DFT results

At the r2SCAN+rVV10 level, the band of the O-H stretch of hydrogen-bonded OH bonded to Hf and Si (one mode per cell) at the reacting site after the step Hf-O-H* + InMe3 → Hf-O-InMe2* + CH4 (earlier: HfCl4 binds at O-H and loses Cl as HCl, then H2O replaces the grafted group's Cl with OH, releasing HCl (three times)) on alpha-cristobalite SiO2 (101) surface carrying 4.9 × 10¹⁴ single silanols/cm² (1.6 nm² per periodic cell) (remark: not checked against measurements; the product may have lower forms) shows an IR intensity per cell with the field normal to the surface of 26 km/mol.